Simulation summary

According to band alignment (HSE06, as a correction to r²SCAN+rVV10), a (0 0 1)-oriented surface of orthorhombic ZnAs (against: GaAs) (remark: about 0.4 eV less on a face of like energy) has a HSE06 hole injection barrier from GaAs of -0.47 eV and a minimum band offset relative to GaAs (HSE06) of -0.47 eV.
At the band alignment (HSE06, as a correction to r²SCAN) level, a (0 1 0)-oriented surface of SrBiO3 (strontium bismuth oxide) (P2_1/c, #14) (remark: about 0.4 eV less on a face of like energy) shows a HSE06 hole injection barrier from GaAs of -0.11 eV and a minimum carrier injection barrier from GaAs at the lowest-energy surface in HSE06 of -0.11 eV.